Simulation summary

* ZrNbAl$_6$ (Cmmm, no. 65): r²SCAN calculated band-gap energy 0.0 eV
* TaCoSi (Pnma, no. 62): PBEsol calculated band-gap energy 0.0 eV
* 2H-SrNiO$_3$: HSE06 calculated band-gap energy 3.0 eV
* WC-type RuB: r²SCAN calculated band-gap energy 0.0 eV